formula	symmetry	system	functional	remark	CBM effective mass [mₑ]
Cd2GeSiN4	I-42m	+1.5% biaxial strain in the (001) plane	r2SCAN meta-GGA	-	0.16
PbMg2SeTe2	Cm	on the lattice of PbCd2SeTe2	WC	-	0.64
Zn2Hf2GeO8	C2/m	-	DFT (PBEsol)	-	0.38
scandium tantalate	P2₁, No. 4	+1.5% shear strain between [100] and [010]	DFT (PBEsol)	-	1.95
Ag₄SiGeS₆	Cm, No. 8	at 4 GPa	DFT (PBEsol)	-	0.22
Ag₃P₁₁	Cm, No. 8	at 3 GPa	r2SCAN meta-GGA	-	0.48
C₆BrI₂N₃O₆	C2, No. 5	-	N12	doubtful	5.92
HgAu₂SiSe₄	Pmn2₁, No. 31	-	r2SCAN meta-GGA	-	0.41
Ge4SSe2Te	P4mm	-	mTASK	doubtful: the gap is so narrow that the bands may be inverted	0.15
C8H18N2Te4	C2/m	at 1 GPa	r2SCAN+D3(BJ)	-	1.39
C26H18Se2	P-1	at 1 GPa	r2SCAN meta-GGA	doubtful	7.61
CrFrSe₂	R3̄m, No. 166	-	AM05+U	-	0.28
In₂BaO₄	P2₁/m, No. 11	-0.8% biaxial strain in the (100) plane	r2SCAN meta-GGA	-	0.34
gamma-TeO2	P212121	+2% uniaxial strain along [001], other dimensions held	rVV10	doubtful: it relaxed to a cell whose proportions differ from the given one's by over 8%	0.63
MgAgScSe3	Cm	on the lattice of MgAgGaSe3	r2SCAN meta-GGA	-	1.65
SnGe3Se2Te2	R3m	-0.75% uniaxial strain along [1-100]	rev-vdW-DF2	-	0.34
Ga₂Se₂Te	I4₁md, No. 109	-0.5% biaxial strain in the (100) plane	MS-PBEl	doubtful	0.19
SrO2	I4/mmm	at 3 GPa	HSE06 hybrid DFT	-	0.57
Hg₄CdMgS₆	Cm, No. 8	-1.6% uniaxial strain along [100]	DFT (PBEsol)	-	0.05
YGeTaO₆	P312, No. 149	-1% biaxial strain in the (0001) plane	DFT-LDA	-	0.64
ScGe₂BiTe₅	P3m1, No. 156	-3% biaxial strain in the (0001) plane	rev-vdW-DF2	doubtful: two programs disagree under rev-vdW-DF2	0.92
InAlS₃	R3m, No. 160	-	rev-vdW-DF2	-	0.20
V₂Se₅	Pmmn, No. 59	-	r2SCAN+D3(BJ)	-	0.94
zirconium dioxide	P4₂/nmc, No. 137	-	WC	-	0.76